Crystal & Space group & Case & Functional & Remark & Result \\
\hline
ordered Mg$_{0.25}$Cd$_{0.75}$Po & P$\bar{4}$3m & - & DFT-HSE06 & - & volumetric mass density 6.521 g/cm3; average nearest-neighbor distance ⟨d$_{NN}$⟩ 2.900 Å; lattice parameter a 6.731 Å; mean Cd-site bond distance (CN = 4) 2.924 Å \\
LiSc$_4$Ir$_2$ & R$\bar{3}$m & - & DFT-r2SCAN & - & volumetric mass density 7.106 g/cm3; average nearest-neighbor distance ⟨d$_{NN}$⟩ 2.746 Å; lattice parameter a 4.580 Å; lattice constant c 22.04 Å; mean Li-site bond distance (CN = 14) 2.989 Å \\
Sc$_2$FeSn$_4$Ge$_2$ & I4/mmm & - & DFT-r2SCAN & - & volumetric mass density 6.654 g/cm3; average nearest-neighbor distance ⟨d$_{NN}$⟩ 2.657 Å; lattice parameter a 4.456 Å; lattice constant c 19.25 Å; mean Sn-site bond distance (CN = 11) 2.993 Å \\
Fe$_2$CoMn$_3$ & P2/m & - & DFT-r2SCAN & not the ground state; doubtful & volumetric mass density 9.150 g/cm3; average nearest-neighbor distance ⟨d$_{NN}$⟩ 2.417 Å; lattice parameter a 4.221 Å; cell length b 2.423 Å; lattice constant c 5.951 Å; interaxial angle β in the conventional cell 90.40 deg \\
CuSnZn$_2$O$_4$ & Imm2 & - & rev-vdW-DF2 & - & volumetric mass density 4.954 g/cm3; average nearest-neighbor distance ⟨d$_{NN}$⟩ 2.010 Å; lattice parameter a 5.542 Å; cell length b 5.545 Å; lattice constant c 8.224 Å; mean Cu-site bond distance (CN = 4) 1.963 Å \\
Mg$_2$SnHg$_2$S$_5$ & R3m & - & DFT-r2SCAN & - & volumetric mass density 5.941 g/cm3; average nearest-neighbor distance ⟨d$_{NN}$⟩ 2.687 Å; lattice parameter a 3.846 Å; lattice constant c 47.70 Å; mean S-site bond distance (CN = 6) 2.734 Å \\
Hf$_2$C$_3$ & Cmcm & - & DFT-r2SCAN & - & volumetric mass density 11.44 g/cm3; average nearest-neighbor distance ⟨d$_{NN}$⟩ 1.949 Å; lattice parameter a 3.146 Å; cell length b 21.98 Å; lattice constant c 3.302 Å; average distance from the C site to the atoms in its nearest-neighbour shell 1.963 Å \\
Sr$_4$AuCd$_3$ & Pmm2 & - & DFT-r2SCAN & - & volumetric mass density 5.420 g/cm3; average nearest-neighbor distance ⟨d$_{NN}$⟩ 3.168 Å; lattice parameter a 4.548 Å; cell length b 4.885 Å; lattice constant c 12.20 Å; mean Cd-site bond distance (CN = 2) 2.956 Å \\
BiSb$_3$Te$_6$ & C2/m & C2/m ordering, 47% unlike pairs & DFT-PBEsol & - & volumetric mass density 7.181 g/cm3; average nearest-neighbor distance ⟨d$_{NN}$⟩ 3.089 Å \\
Li$_2$PbSnO$_4$ & P$\bar{6}$m2 & - & DFT-r2SCAN & - & volumetric mass density 5.819 g/cm3; average nearest-neighbor distance ⟨d$_{NN}$⟩ 2.114 Å; lattice parameter a 3.877 Å; lattice constant c 8.853 Å; mean Li-site bond distance (CN = 5) 2.235 Å \\
cubic double perovskite barium iron molybdate & - & -0.8% isotropic strain within the (110) plane & DFT-r2SCAN & - & volumetric mass density 6.676 g/cm3; average nearest-neighbor distance ⟨d$_{NN}$⟩ 2.137 Å; minimum first-shell coordination distance d$_{min}$ of Mo 1.948 Å; first-shell Mo bond distance (max.) 1.953 Å; lattice strain perpendicular to the (110) planes 0.557 % \\
LaMgPS & R$\bar{3}$m & - & DFT-PBEsol & - & volumetric mass density 3.954 g/cm3; average nearest-neighbor distance ⟨d$_{NN}$⟩ 2.669 Å; lattice parameter a 4.478 Å; lattice constant c 32.83 Å; mean Mg-site bond distance (CN = 4) 2.660 Å \\